According to DFT (r2SCAN), Sr2CdH6 (space group Fm-3m, cubic) has a mean atomic volume of 13.0 Å^3/atom.
At the LAK level, V3CrB2 (space group Fmm2, orthorhombic) (remark: doubtful: it includes the strain energy of another functional's geometry) shows a ΔE_mix vs. I4/mcm Cr2B and I4/mcm V2B of -1.188 meV/atom.
At the DFT (LDA) level, AlB2-type WB2 shows an electronic DOS in a window of about ±0.2 eV centered on the Fermi energy of 0.452 states/eV per atom and an average electron speed at the Fermi level of 7.336 10⁵ m/s.
According to r2SCAN+D3(BJ), TaNbAs2O10 (space group Amm2) (remark: without LO-TO splitting) has a highest Γ-point phonon frequency of 1019 cm⁻¹.
According to HISS, CsCl-type RuSi (space group Pm-3m) (+1.12% shear strain between [110] and [001]) (remark: without LO-TO splitting) has a highest Γ-point phonon frequency of 249 cm⁻¹.
According to DFT (PBEsol), Na2MgSiSe4 (space group I-42m, tetragonal) has a Debye temperature derived from elastic moduli of 219.9 K.
At the GW (G0W0@PBEsol) level, Ga3Al2As3P2 (space group Cm) shows a calculated lowest direct band-gap energy E_dir of 1.966 eV.
At the revTPSS level, ordered Sn0.2Ge0.8 (space group R3m, rhombohedral) (ε_[0001] = +0.8%, uniaxial) shows an electronic DOS in a window of about ±0.2 eV centered on the Fermi energy of 0.051 states/eV per atom.